[r2SCAN meta-GGA] BaAg2Tl [No. 51]: formation energy per atom = -0.3 eV per atom
[r2SCAN+rVV10] theta-CuAl2 [I4/mcm]: formation energy per atom = -0.2 eV per atom; vs experimental value: formation enthalpy = -40.2 kJ/mol (θ)
[r2SCAN meta-GGA] PdPt2In6 [No. 164]: formation energy per atom = -0.6 eV per atom
[r2SCAN+rVV10] Ba3Sn6As4S15 [R3m]: formation energy per atom = -0.8 eV per atom